TiSn7O16 (Immm), neutral V_Ti, μ_Ti at the Ti-rich limit; r²SCAN; ΔEf 16.27 eV
K3AlP2 (P-1), Si on P's site, site 2i at 0.5 0.83 0.32; r²SCAN+rVV10 with HSE06 band edges (remark: further charges may be stable); transition level ε(0/1-) measured from the VBM 0.81 eV; transition level ε(0/1-) measured down from the CBM 0.60 eV
tin(II) hydrogen phosphate (P21/c), F_O, 4e site (0.49, 0.08, 0.77), in equilibrium with the decomposition products of the host; r²SCAN+rVV10 with HSE06 band edges; formation energy with the Fermi level at midgap 0.92 eV
CsErCdTe3 (Cmcm), V_Cd, optimal growth conditions for forming the defect; r²SCAN+rVV10 with HSE06 band edges; charge-state +2 formation energy (EF at the VB maximum) 1.70 eV; charge-state 0 formation energy (EF at the VB maximum) 1.24 eV; charge-state -1 formation energy (EF at the VB maximum) 1.60 eV; charge-state -2 formation energy (EF at the VB maximum) 2.36 eV
CdGa4As4S (R3m), Si_Ga, 3a site at x = 0, y = 0, z = 0.4, growth conditions giving the lowest defect formation energy; r²SCAN with HSE06 band edges; formation energy with the Fermi level at midgap 0.06 eV
LaAs2P3 (P21/m), S_P, site 2e, (x, y, z) = (0.28, 0.25, 0.93), μ limit with the lowest defect E_form; r²SCAN with HSE06 band edges; formation energy with the Fermi level at midgap 1.92 eV
Zn2TeS (Cm), Te on Zn's site, site 2a at 0.23 0 0.75; HSE06; transition level ε(1-/2-) measured from the VBM 1.65 eV; transition level ε(1-/2-) measured down from the CBM 0.45 eV
Mg2(SeO3)F2 (Pnma), interstitial H, in the growth that favours it most; r²SCAN with HSE06 band edges; charge-state +1 formation energy (EF at the VB maximum) -1.46 eV; charge-state 0 formation energy (EF at the VB maximum) 1.70 eV; charge-state -1 formation energy (EF at the VB maximum) 5.69 eV
ordered Cd0.75Zn0.25Te (I-42m), (001)-oriented surface, a half layer of Cd termination above 2 Te; r²SCAN+rVV10; surface energy per unit area 0.49 J/m^2
SrTi(BO3)2 (R-3), (0001) surface, ending in half a plane of Sr over BO3, from the bulk band edges; HSE06; conduction band minimum below the vacuum level 0.82 eV
magnesium boron nitride (P63/mmc), B_N, 4e Wyckoff site, (x, y, z) = (0, 0, 0.08); r²SCAN with HSE06 band edges (remark: further charges may be stable); no. of unpaired electrons for defect charge 0 2; no. of unpaired electrons for defect charge -1 1; no. of unpaired electrons for defect charge -2 0.00
Zr5Ga2C3 (R-3m), neutral V_Zr, Wyckoff 6c, x = 0, y = 0, z = 0.19, zirconium-rich; r²SCAN; unrelaxed formation energy E_f 6.29 eV; total magnetic moment change ΔM 0.0 μ_B
hexagonal lanthanum(III) oxide, nearest-neighbor O_i–Si_La pair; r²SCAN; transition level ε(3+/2+) measured from the VBM -0.11 eV; transition level ε(2+/1+) measured from the VBM 0.40 eV; transition level ε(1+/1-) measured from the VBM 0.85 eV
SbAs3Se6 (P21/m), Ni_As, 2e Wyckoff site, (x, y, z) = (0.59, 0.25, 0.63); r²SCAN+rVV10 with HSE06 band edges; ZPL energy for hole capture by the -3 charge state 0.65 eV; reorganization energy for hole capture by the q = -3 defect 0.33 eV; average phonon energy for hole capture in charge state -3 15 meV; lower bound to the Huang-Rhys S factor for hole capture at a centre in charge state -3 21.5; classical activation energy for non-radiative capture of a hole by the defect with charge -3 0.07 eV; peak photon energy emitted if hole capture by the -3 charge state is radiative 0.31 eV
SRO (Pnma), single chromium impurity atom; r²SCAN (remark: it replaces Ru); solution energy at the solubility limit 0.13 eV; ΔV -3.6 Å³ per solute atom; magnetic moment m of the solute -2.2 μ_B
monoclinic ZrO2 (P21/c), Nb on Zr's site next to Si on Zr's site; r²SCAN (remark: some electrons of Nb_Zr–Si_Zr(-2) may be the host's own); transition level ε(1-/2-) measured from the VBM 4.03 eV; transition level ε(2-/3-) measured from the VBM 4.35 eV